Task: estimate the transition-state theory on r2SCAN+rVV10 result for the reaction Co(C5H5)(CO)* → Co(C5H5)* + CO* (further dissociation; following CoCp(CO)2 → Co(C5H5)(CO)* + CO*; the grafted Co is bonded to four W of the surface) on uncovered W(110) surface (surface cell area 1.13 nm²) (remark: not checked against measurements).
Answer: log₁₀ of the first-order rate constant for barrier crossing at 100 °C, in s⁻¹ 7.3, log₁₀ of the first-order rate constant for barrier crossing at 200 °C, in s⁻¹ 8.5, log₁₀ of the first-order rate constant for barrier crossing at 300 °C, in s⁻¹ 9.4 and log₁₀ of the first-order rate constant for barrier crossing at 400 °C, in s⁻¹ 10.0

Q: What does HSE06 ΔSCF give for a Si atom (bonded to 3 O at 1.62 to 1.69 Å and 1 Si at 2.48 Å; 1.2 Å from the defect's centre; 3.7 Å into the amorphous SiO2 from the interface) at an O vacancy (charge 0; 2.6 Å into the amorphous SiO2 from the interface) in a stack of SiO2/4H-SiC(1-100) (remark: atoms' shifts narrowly missed their lab check; one small model of the interface; the frozen core made Si's shifts 12% too large in test molecules; includes this model's interface dipole)?
A: The E_B(Si 2p) − ⟨E_B⟩(Si 2p inside defect-free 4H-SiC) is 1.98 eV.